Simulation summary

At the DFT (r2SCAN) level, Cl on Mo's site in Mo [Im-3m] (108-site supercell) (remark: not checked against measurements) shows a site preference energy over interstitial Cl (positive when the interstitial is less stable, any replaced atom going to the bulk) of 3.00 eV.